DFT results

Crystal	System	Theory	Remark	Result
elementary step N2* → 2N* on Mo(110) with a Si precoverage of 16.9 × 10¹⁴ atoms/cm²	in-plane cell area 1.12 nm²	optB88-vdW//rev-vdW-DF2	not checked against measurements	reaction energy (each species adsorbed separately) -1.68 eV
W (110), bare	reaction W-[C2H6Si]* + HfCl4 → W-HfCl3* + [C2H6Si]Cl* at a full inhibitor layer of dichlorodimethylsilane (bound by SiMe2Cl2 → SiC2H6* + 2 Cl*; 2.0 per nm²), A = 1.48 nm² per cell	rev-vdW-DF2//r2SCAN+rVV10	not checked against measurements	reaction energy (from the separated reactants to the adsorbed products) 0.89 eV
β-Si3N4(0001) with 6.0 × 10¹⁴ cm⁻² OH and 6.0 × 10¹⁴ cm⁻² NH	reaction O-H* + HfCp(NMe2)3 → O-Hf(C5H5)(NMe2)2* + HNMe2 (HfCp(NMe2)3 = (cyclopentadienyl)tris(dimethylamido)hafnium), A = 1.50 nm² per cell	rev-vdW-DF2//r2SCAN+rVV10	not checked against measurements; the slab has a lower form	reaction energy (from the separated reactants to the separated products) -1.39 eV
amorphous silicon oxycarbide with 9% C and no H (modelled as Si42C10O64)	reaction Si-O + HCl → Si-Cl + H-O of one molecule with one Si-O bond, at one 1.68 Å bond picked for a low product, with the attacked Si bonded to 3 O and 1 C, and the leaving O to 2 Si at an angle of 125° to the bond	r2SCAN+rVV10	this method missed its lab check on reaction energies; the glass is a bond-switching model	reaction energy (from the free gas and the empty glass, negative if favourable) -1.05 eV
CF3CO* dissociation to CF2CO* + F* at the (0001) surface of ruthenium	-	optB88-vdW//rev-vdW-DF2	not checked against measurements	reaction energy (each species adsorbed separately) -0.47 eV
the reaction CHNH2* → CNH2* + H* on Al-terminated θ-CuAl2(001)	-	r2SCAN+rVV10//rev-vdW-DF2	not checked against measurements	reaction energy (each species adsorbed separately) 1.51 eV
the reaction Mo((CH3)3CNH)(NH)* → Mo((CH3)3CNH)N* + H* on Mo/N-terminated β-Mo2N(001)	-	optB88-vdW//rev-vdW-DF2	this method puts whole depositions too far uphill	reaction energy (each species adsorbed separately) 0.23 eV
clean (-111)-oriented slab of monoclinic HfO2	ligand transfer O* + SF4 → O-SF3* + F*, which hands F to a top Hf atom (originally bonded to 6 O), surface area of 1.31 nm² per cell	HSE06-D3(BJ)//r2SCAN+rVV10	not checked against measurements	reaction energy (from the separated reactants to the product) -1.88 eV; reaction energy (from the separated reactants to the product, at the best site found) -1.96 eV
the reaction SiHF* → SiF* + H* on Si-terminated C54-TiSi2(111)	-	RPBE//rev-vdW-DF2	not checked against measurements	reaction energy (each species adsorbed separately) 0.27 eV
the reaction CH3CH2C* → CH3CHC* + H* on Ni/Si-terminated NiSi(111)	-	rev-vdW-DF2	not checked against measurements	reaction energy (each species adsorbed separately) -0.29 eV
CHCHCO* dissociation to CHCHC* + O* at the (211) surface of rhodium	-	RPBE//rev-vdW-DF2	not checked against measurements	reaction energy (each species adsorbed separately) -0.44 eV
amorphous SiO2 surface with an OH density of 4.1 nm⁻²	reaction [C4H7O2]* + Ru(tmm)(CO)3 → [C4H7O2]Ru(tmm)(CO)2* + CO (Ru(tmm)(CO)3 = tricarbonyl(trimethylenemethane)ruthenium) at a full inhibitor layer of butanoic acid (bound by nPrCOOH + OH* → C4H7O2* + H2O; 3.4 per nm²), A = 1.45 nm² per cell	rev-vdW-DF2//r2SCAN+rVV10	not checked against measurements; one patch of a glass that a learned potential made; the slab has a lower form	reaction energy (from the separated reactants to the adsorbed products) 1.00 eV; reaction energy (from the separated reactants to the separated products) 1.18 eV